Simulation summary

Zn₄Mg₂S₅Se (Cm), neutral missing sulfur atom (site 5 of 5), simulation box of 36 atoms / HSE / mean outward shift of the defect site's first shell of neighbours -0.187 Å / largest shift of a host atom 0.574 Å
Rh₄FeMg₂Ge (P4/mmm), neutral antisite rhodium on the magnesium sublattice (site 2 of 2), simulation box of 32 atoms / r²SCAN / mean outward shift of the defect site's first shell of neighbours 0.000 Å / largest shift of a host atom 0.031 Å
ordered Ga₀.₈Al₀.₂As₀.₂Sb₀.₈ (Cm), neutral missing gallium atom (site 4 of 4), simulation box of 30 atoms / r²SCAN / mean outward shift of the defect site's first shell of neighbours -0.299 Å / largest shift of a host atom 0.328 Å
trisilver arsenate (P1̄), neutral missing silver atom (site 1 of 4), simulation box of 32 atoms / r²SCAN / mean outward shift of the defect site's first shell of neighbours 0.118 Å / largest shift of a host atom 0.172 Å
ZrSSe (P3m1), neutral S-on-Se antisite (site 1 of 4), 36-atom cell / r2SCAN+D3(BJ) / mean outward shift of the defect site's first shell of neighbours -0.036 Å / largest shift of a host atom 0.038 Å
ZrCu2Sn (P63/mmc), neutral Sn vacancy, 32-atom cell / r²SCAN / mean outward shift of the defect site's first shell of neighbours -0.260 Å / largest shift of a host atom 0.268 Å
Ga₃In₄P₃As₄ (Cm), neutral antisite phosphorus on the gallium sublattice (site 1 of 3), simulation box of 42 atoms / r²SCAN / mean outward shift of the defect site's first shell of neighbours 0.043 Å / largest shift of a host atom 0.217 Å
AuAg14Zn (Amm2), neutral Zn-on-Ag antisite (site 1 of 7), 32-atom cell / r²SCAN / mean outward shift of the defect site's first shell of neighbours -0.026 Å / largest shift of a host atom 0.038 Å